DFT results

We ran PBEsol on Sc<sub>8</sub>SnGe<sub>3</sub>N<sub>2</sub> [Amm2, #38] and found that its cell volume per atom is 18 Å^3/atom.
When Ta3ZnN [Cmcm] (at 6 GPa) is calculated with r2SCAN, the cell volume per atom is 14 Å^3/atom.
When CdHg3Zn4Te8 [P3m1] is calculated with SevenNet-0 (machine-learned potential), the cell volume per atom is 33 Å^3/atom.
When ZnCu<sub>4</sub>In [F-43m, #216] is calculated with r2SCAN, the cell volume per atom is 14 Å^3/atom.